triclinic Ge3STe2 in P1, O incorporated on the S sublattice (O_{S}) (site 2 of 2), 1 out of 8 by PBEsol => lattice parameter a 4.208 Å, unit cell dimension b 7.044 Å, length of lattice vector c 10.59 Å, average distance from the dopant site to its 3 nearest neighbors 2.019 Å, volumetric strain based on volume per atom -0.259 %
monoclinic Al7Cu2Hf3 in C2/m, Mn incorporated on the Cu sublattice (Mn_{Cu}), 1 out of 6 by r²SCAN => lattice parameter a 9.045 Å, unit cell dimension b 5.215 Å, length of lattice vector c 8.703 Å, average distance from the dopant site to its 6 nearest neighbors 2.450 Å, volumetric strain based on volume per atom -0.043 %
HfMn4Ga in F-43m, Cd substituting for Ga, 1 in 4 by r²SCAN (remark: doubtful: the cells may be in different spin or electronic states, so their differences needn't come from the stated change) => lattice parameter a 7.136 Å, average distance from the dopant site to its 16 nearest neighbors 3.042 Å, volumetric strain based on volume per atom 15.67 %
trigonal LN, Hf incorporated on the Li sublattice (Hf_{Li}), 1 out of 8 by r²SCAN => lattice parameter a 5.195 Å, length of lattice vector c 14.00 Å, average distance from the dopant site to its 6 nearest neighbors 2.094 Å, volumetric strain based on volume per atom 3.081 %
monoclinic In4ZnBa in P21/m by PBEsol => lattice parameter a 4.655 Å, unit cell dimension b 7.499 Å, length of lattice vector c 9.238 Å
cubic ordered Mg0.5Zn0.5Ag in Fm-3m, Ga incorporated on the Mg sublattice (Ga_{Mg}), 1 out of 8 by r²SCAN => lattice parameter a 6.410 Å, average distance from the dopant site to its 8 nearest neighbors 2.723 Å, volumetric strain based on volume per atom -0.544 %
tetragonal Al3In2As4Sb in I-4m2, Te incorporated on the As sublattice (Te_{As}) (site 2 of 2), 1 out of 12 by r²SCAN => lattice parameter a 4.233 Å, length of lattice vector c 29.98 Å, average distance from the dopant site to its 4 nearest neighbors 2.821 Å, volumetric strain based on volume per atom 2.273 %
triclinic Ga3Ni2Ca3 in P-1 by r²SCAN => lattice parameter a 4.099 Å, unit cell dimension b 5.120 Å, length of lattice vector c 8.343 Å
trigonal Pt5SSe8Te in P3m1 by r²SCAN+D3(BJ) => lattice parameter a 3.745 Å, length of lattice vector c 25.99 Å
WPt2 in Immm, Ca substituting for Pt, 25% Ca by r²SCAN => lattice parameter a 2.724 Å, unit cell dimension b 4.176 Å, length of lattice vector c 8.809 Å, average distance from the dopant site to its 12 nearest neighbors 2.914 Å, volumetric strain based on volume per atom 10.14 %
rhombohedral AlGa4P3As2 in R3m, Cd incorporated on the Ga sublattice (Cd_{Ga}) (site 1 of 4), 1 out of 16 by r²SCAN => lattice parameter a 3.919 Å, length of lattice vector c 48.43 Å, average distance from the dopant site to its 4 nearest neighbors 2.552 Å, volumetric strain based on volume per atom 0.954 %
NaFe2BiO6 in R3 by r²SCAN => lattice parameter a 5.375 Å, length of lattice vector c 13.06 Å
hexagonal Cu3Ni2Mg in P6/mmm, Li incorporated on the Mg sublattice (Li_{Mg}), 1 out of 6 by r²SCAN => lattice parameter a 4.734 Å, length of lattice vector c 4.017 Å, average distance from the dopant site to its 6 nearest neighbors 2.759 Å, volumetric strain based on volume per atom -0.145 %
cubic CuPt7 in Fm-3m, Cd incorporated on the Cu sublattice (Cd_{Cu}), 1 out of 4 by r²SCAN => lattice parameter a 7.837 Å, average distance from the dopant site to its 12 nearest neighbors 2.820 Å, volumetric strain based on volume per atom 1.230 %
hexagonal CuY3SiS7 in P63, Cl incorporated on the S sublattice (Cl_{S}) (site 1 of 3), 1 out of 28 by r²SCAN => lattice parameter a 9.980 Å, length of lattice vector c 5.622 Å, mean nearest-neighbor distance dNN of the dopant site 2.141 Å, volumetric strain based on volume per atom 0.449 %
cubic PtPS in P213, Se incorporated on the S sublattice (Se_{S}), 1 out of 16 by r²SCAN => lattice parameter a 5.852 Å, mean nearest-neighbor distance dNN of the dopant site 2.285 Å, volumetric strain based on volume per atom 0.544 %